Simulation summary

Task: estimate the PET-OMAD-S (machine-learned potential) result for Al$_3$SbAs$_2$ (P3m1, no. 156).
Answer: shear modulus (Hill average) 32.62 GPa, Young's modulus (Hill average) 82.97 GPa, elastic constant C11 107.6 GPa, elastic constant C12 38.31 GPa, elastic constant C13 32.98 GPa and elastic constant C33 121.4 GPa

Q: What does PET-MAD-S 1.6 (machine-learned potential) give for WSiGe (Cmmm, no. 65) (1 + 1 superlattice)?
A: The shear modulus (Hill average) is 152.9 GPa, the Young's modulus (Hill average) is 361.9 GPa, the Poisson's ratio (Hill average) is 0.184, the longitudinal speed of sound in a polycrystal is 5.963 km/s, the transverse speed of sound in a polycrystal is 3.713 km/s and the elastic Debye temperature is 503.1 K.

Q: What does PET-OMat-S (machine-learned potential) give for ordered PdGe$_{0.5}$Si$_{0.5}$ (Pmn2$_1$, no. 31)?
A: The shear modulus (Hill average) is 45.15 GPa, the Young's modulus (Hill average) is 121.8 GPa and the highest zone-centre vibration of the computed cell is 347.7 cm⁻¹.

Q: What does PET-OMat-S (machine-learned potential) give for FeNi$_2$ (P-6m2, no. 187)?
A: The shear modulus (Hill average) is 77.65 GPa, the Young's modulus (Hill average) is 201.1 GPa, the elastic constant C11 is 275.9 GPa, the elastic constant C12 is 129.5 GPa, the elastic constant C13 is 82.19 GPa and the elastic constant C33 is 332.4 GPa.

Task: estimate the MACE-MPA-0 (machine-learned potential) result for ordered Ta$_{0.5}$Nb$_{0.5}$C (Pmm2, no. 25).
Answer: shear modulus (Hill average) 87.63 GPa, Young's modulus (Hill average) 240.6 GPa, highest zone-centre vibration of the computed cell 505.0 cm⁻¹, Poisson's ratio (Hill average) 0.373, longitudinal speed of sound in a polycrystal 6.409 km/s and transverse speed of sound in a polycrystal 2.884 km/s

Task: estimate the MACE-MPA-0 (machine-learned potential) result for YLuO$_3$ (P-3m1, no. 164) (2 + 2 superlattice).
Answer: shear modulus (Hill average) 53.37 GPa, Young's modulus (Hill average) 143.8 GPa, elastic constant C11 265.1 GPa, elastic constant C12 147.5 GPa, elastic constant C13 107.6 GPa and elastic constant C33 192.3 GPa

Q: What does PET-OMat-S (machine-learned potential) give for CuAu-ordered In$_{0.5}$Ga$_{0.5}$Sb (1 + 1 superlattice)?
A: The shear modulus (Hill average) is 21.04 GPa, the Young's modulus (Hill average) is 53.44 GPa, the Poisson's ratio (Hill average) is 0.270, the Vickers hardness (empirical estimate) is 3.177 GPa, the longitudinal speed of sound in a polycrystal is 3.534 km/s and the transverse speed of sound in a polycrystal is 1.983 km/s.

Task: estimate the DFT (PBEsol) result for KSnSb (P6$_3$mc, no. 186).
Answer: shear modulus (Hill average) 13.49 GPa, Young's modulus (Hill average) 33.83 GPa, elastic constant C11 45.09 GPa, elastic constant C12 14.74 GPa, elastic constant C13 14.72 GPa and elastic constant C33 31.12 GPa

Q: What does MACE-MPA-0 (machine-learned potential) give for HfZrW2N4 (P-6m2) (1 + 1 superlattice)?
A: The shear modulus (Hill average) is 99.13 GPa, the Young's modulus (Hill average) is 259.1 GPa, the elastic constant C11 is 367.1 GPa, the elastic constant C12 is 143.3 GPa, the elastic constant C13 is 145.6 GPa and the elastic constant C33 is 414.1 GPa.

Q: What does SevenNet-0 (machine-learned potential) give for BaPbHf$_2$O$_6$ (P4/mmm, no. 123)?
A: The shear modulus (Hill average) is 87.03 GPa, the Young's modulus (Hill average) is 222.1 GPa, the elastic constant C11 is 306.0 GPa, the elastic constant C12 is 97.03 GPa, the elastic constant C13 is 92.37 GPa and the elastic constant C33 is 309.3 GPa.

Q: What does PET-OMat-S+D3(BJ) (machine-learned potential) give for ordered Cd$_{0.25}$Mg$_{0.25}$Zn$_{0.5}$Se (P3m1, no. 156)?
A: The shear modulus (Hill average) is 19.18 GPa, the Young's modulus (Hill average) is 51.52 GPa, the elastic constant C11 is 80.64 GPa, the elastic constant C12 is 43.60 GPa, the elastic constant C13 is 36.98 GPa and the elastic constant C33 is 97.16 GPa.

Q: What does PET-OMAD-S+D3(BJ) (machine-learned potential) give for ordered MoTe$_{0.5}$S$_{0.5}$Se (R3m, no. 160) (1 + 1 superlattice)?
A: The shear modulus (Hill average) is 43.98 GPa, the Young's modulus (Hill average) is 109.5 GPa, the elastic constant C11 is 189.1 GPa, the elastic constant C12 is 55.79 GPa, the elastic constant C13 is 29.28 GPa and the elastic constant C33 is 88.24 GPa.

Task: estimate the PET-MAD-S 1.6 (machine-learned potential) result for AlGaNP (Pm) (1 + 1 superlattice).
Answer: shear modulus (Hill average) 64.73 GPa, Young's modulus (Hill average) 163.5 GPa, Poisson's ratio (Hill average) 0.263, Vickers hardness (empirical estimate) 9.775 GPa, longitudinal speed of sound in a polycrystal 7.216 km/s and transverse speed of sound in a polycrystal 4.091 km/s

Task: estimate the PET-OMAD-S (machine-learned potential) result for Pb$_4$GeCSn$_2$ (P-4m2, no. 115) (1 + 1 superlattice).
Answer: shear modulus (Hill average) 11.57 GPa, Young's modulus (Hill average) 31.82 GPa, elastic constant C11 51.56 GPa, elastic constant C12 37.57 GPa, elastic constant C13 36.79 GPa and elastic constant C33 55.47 GPa

Q: What does SevenNet-l3i5 (machine-learned potential) give for ordered Mo$_{0.5}$W$_{0.5}$GeSi (P4mm, no. 99) (1 + 1 superlattice)?
A: The shear modulus (Hill average) is 92.39 GPa and the Young's modulus (Hill average) is 242.0 GPa.

Task: estimate the MACE-MPA-0 (machine-learned potential) result for Pb$_3$CdSe$_4$ (C2/m, no. 12).
Answer: shear modulus (Hill average) 18.14 GPa, Young's modulus (Hill average) 47.94 GPa, highest zone-centre vibration of the computed cell 140.6 cm⁻¹, Poisson's ratio (Hill average) 0.321, longitudinal speed of sound in a polycrystal 2.997 km/s and transverse speed of sound in a polycrystal 1.538 km/s

Q: What does PET-OMAD-S (machine-learned potential) give for PdPtBiSn (P-6m2) (2 + 2 superlattice)?
A: The shear modulus (Hill average) is 31.86 GPa, the Young's modulus (Hill average) is 87.34 GPa, the elastic constant C11 is 141.7 GPa, the elastic constant C12 is 99.46 GPa, the elastic constant C13 is 88.51 GPa and the elastic constant C33 is 180.7 GPa.

Q: What does EAM (force field) give for ZrAlFe4 (Pmma) (2 + 2 superlattice)?
A: The shear modulus (Hill average) is 80.91 GPa, the Young's modulus (Hill average) is 210.0 GPa, the Poisson's ratio (Hill average) is 0.298, the longitudinal speed of sound in a polycrystal is 6.369 km/s, the transverse speed of sound in a polycrystal is 3.418 km/s and the elastic Debye temperature is 475.5 K.

Q: What does PET-OMAD-S (machine-learned potential) give for TaNbW$_2$C$_2$N$_2$ (Pmm2) (1 + 1 superlattice)?
A: The shear modulus (Hill average) is 217.3 GPa, the Young's modulus (Hill average) is 536.4 GPa, the highest zone-centre vibration of the computed cell is 674.3 cm⁻¹, the Poisson's ratio (Hill average) is 0.234, the longitudinal speed of sound in a polycrystal is 6.758 km/s and the transverse speed of sound in a polycrystal is 3.980 km/s.

Task: estimate the MACE-MPA-0 (machine-learned potential) result for CrMoNi$_6$ (Pmm2, no. 25) (1 + 1 superlattice).
Answer: shear modulus (Hill average) 94.23 GPa, Young's modulus (Hill average) 246.5 GPa, highest zone-centre vibration of the computed cell 246.6 cm⁻¹, Poisson's ratio (Hill average) 0.308, longitudinal speed of sound in a polycrystal 6.161 km/s and transverse speed of sound in a polycrystal 3.244 km/s

Task: estimate the SevenNet-0 (machine-learned potential) result for BiRuO$_3$ (R3c, no. 161) (remark: doubtful: it relaxed to a cell whose proportions differ from the given one's by over 8%).
Answer: shear modulus (Hill average) 26.53 GPa, Young's modulus (Hill average) 73.93 GPa, elastic constant C11 179.2 GPa, elastic constant C12 134.5 GPa, elastic constant C13 94.48 GPa and elastic constant C33 110.4 GPa

Task: estimate the GFN1-xTB (tight binding) result for ordered Ga$_{0.5}$Al$_{0.5}$As$_{0.75}$Sb$_{0.25}$ (C2, no. 5).
Answer: shear modulus (Hill average) 24.92 GPa and Young's modulus (Hill average) 65.80 GPa

Q: What does SevenNet-0 (machine-learned potential) give for BaSrHfSnO$_6$ (R-3m, no. 166) (2 + 2 superlattice)?
A: The shear modulus (Hill average) is 87.92 GPa, the Young's modulus (Hill average) is 220.5 GPa, the Poisson's ratio (Hill average) is 0.254, the longitudinal speed of sound in a polycrystal is 6.120 km/s, the transverse speed of sound in a polycrystal is 3.516 km/s and the elastic Debye temperature is 477.5 K.

Q: What does Stillinger-Weber (force field) give for ordered HgTe$_{0.25}$S$_{0.25}$Se$_{0.5}$ (P3m1, no. 156) (1 + 1 superlattice)?
A: The shear modulus (Hill average) is 17.23 GPa, the Young's modulus (Hill average) is 46.44 GPa, the elastic constant C11 is 72.56 GPa, the elastic constant C12 is 39.98 GPa, the elastic constant C13 is 37.76 GPa and the elastic constant C33 is 82.27 GPa.